Computed values

* amorphous InGaZnO_x (In/Ga/Zn molar ratio 3/2/1), O atom (bonded to 2 In, 1 Ga and 1 Zn; 2.73 Å from the defect) at interstitial H (charge -1; as H on metal; nearest metals In at 1.7 Å, Zn at 2.8 Å, In at 3.1 Å, Ga at 3.2 Å and Ga at 3.2 Å): HSE06 on r2SCAN geometries (remark: such values missed their lab check; a learned potential made the glass; usually not the lowest form at this charge) ¹⁷O NMR quadrupolar coupling parameter C_Q -3.45 MHz
* a-InGaZnO4 (low density, 5.24 g/cc), O atom (bonded to 3 In and 1 Zn at 1.94 to 2.44 Å), no defects, quench #4: HSE06 on r2SCAN geometries (remark: such values missed their lab check; a learned potential made the glass; the sign means little, as η is near 1) ¹⁷O NMR quadrupolar coupling parameter C_Q -2.38 MHz
* amorphous InGaZnO_x (In/Ga/Zn molar ratio 2/3/1), O atom (bonded to 1 In, 1 Ga and 1 Zn; 3.39 Å from the defect) at interstitial H (charge -1; as a hydroxyl; nearest metals Ga at 2.5 Å, Ga at 2.7 Å, In at 2.8 Å, In at 3.0 Å and Ga at 3.2 Å): LAK on r2SCAN geometries (remark: such values missed their lab check; a learned potential made the glass; it may ionize in a larger cell; metals trap two of the electrons, and in HSE06 such forms are almost never as stable as charge +1) ¹⁷O NMR quadrupolar coupling parameter C_Q 3.13 MHz
* amorphous indium zinc oxide with an atomic In:Zn ratio of 1:1, O atom (bonded to 1 In and 2 Zn; 3.09 Å from the defect) at an O vacancy holding one H (charge +1; as H on metal; the missing O was bonded to 2 In and 1 Zn; nearest metals In at 2.0 Å, Zn at 2.1 Å, In at 2.2 Å, In at 3.1 Å and Zn at 3.7 Å): LAK on r2SCAN geometries (remark: such values missed their lab check; a learned potential made the glass) ¹⁷O NMR quadrupolar coupling parameter C_Q 3.90 MHz
* amorphous indium gallium oxide with an atomic In:Ga ratio of 1:5, O atom (bonded to 1 In and 2 Ga at 1.84 to 2.07 Å) (the lower in coupling of 2 such), no defects, quench #1: HSE06 on r2SCAN geometries (remark: such values missed their lab check; a learned potential made the glass) ¹⁷O NMR quadrupolar coupling parameter C_Q 4.89 MHz
* amorphous InGaZnO_x (In/Ga/Zn molar ratio 4/2/3), O atom (bonded to 1 In, 1 Ga and 2 Zn; 3.84 Å from the defect) at interstitial H (charge -1; as a hydroxyl; nearest metals Zn at 2.4 Å, Ga at 2.5 Å, Zn at 3.0 Å, In at 3.2 Å and Ga at 3.3 Å): HSE06 on r2SCAN geometries (remark: such values missed their lab check; a learned potential made the glass; it may ionize in a larger cell; metals trap two of the electrons, and in HSE06 such forms are almost never as stable as charge +1; includes a lasting rearrangement of the glass) ¹⁷O NMR quadrupolar coupling parameter C_Q 1.84 MHz
* amorphous In-Ga-Zn oxide (In:Ga:Zn = 2:2:1), O atom (bonded to 3 In and 1 Ga at 1.94 to 2.29 Å), defect-free, quenched sample 3: r2SCAN (remark: such values missed their lab check; a learned potential made the glass; the sign means little, as η is near 1) ¹⁷O NMR quadrupolar coupling parameter C_Q 1.85 MHz, asymmetry parameter of the nuclear quadrupole interaction 0.93
* amorphous gallium zinc oxide with an atomic Ga:Zn ratio of 2:1, O atom (bonded to 2 Ga and 2 Zn; 3.81 Å from the defect) at an O vacancy holding one H (charge -1; as H on metal; the missing O was bonded to 3 Ga; nearest metals Ga at 1.4 Å, Ga at 1.6 Å, Ga at 2.2 Å, Ga at 3.4 Å and Zn at 3.4 Å): HSE06 on r2SCAN geometries (remark: such values missed their lab check; a learned potential made the glass; metals trap two of the electrons, and in HSE06 such forms are almost never as stable as charge +1) ¹⁷O NMR quadrupolar coupling parameter C_Q 3.87 MHz